First-principles data

Compound, Case, Method, Remark, O 1s XPS binding energy shift (initial-state approximation) referenced to the mean of all O sites in the defect-free film [eV], Defect-induced initial-state shift in the O 1s binding energy of the same atom [eV]
InGaZnO₄ in a low-density amorphous state at 4.75 g/cm³, "O atom (bonded to 2 Ga and 1 Zn; 3.17 Å from the defect) at an O vacancy holding two H (charge +2; as one H on metal and a hydroxyl; the missing O was bonded to 1 In, 1 Ga and 1 Zn; nearest metals Ga at 1.8 Å, In at 2.1 Å, Zn at 2.6 Å, Ga at 3.1 Å and Zn at 3.8 Å)", r²SCAN, "not checked against measurements; a learned potential made the glass; without the cell's charged background, about 0.2 eV higher per unit of positive charge; with the core hole its sign may differ", 0.23, -0.01